{"formula": "SrPd5", "sg": "P6/mmm", "xc": "PBEsol", "formation energy [eV per atom]": -0.33}
{"formula": "tetragonal CoIrSi4", "sg": "P4/mmm", "xc": "PBE", "volume [Å³ per atom]": 14.2}
{"formula": "monoclinic Si4GeSn3", "sg": "Cm", "xc": "PBEsol", "formation energy [eV per atom]": 0.13}
{"formula": "wurtzite cadmium telluride", "sg": "P63mc", "case": "+1% (0001) biaxial strain", "xc": "PET-OMat-S (machine-learned potential)", "energy relative to the unstrained cell [meV/atom]": 1.435, "mean in-plane stress, positive in tension [GPa]": 0.627}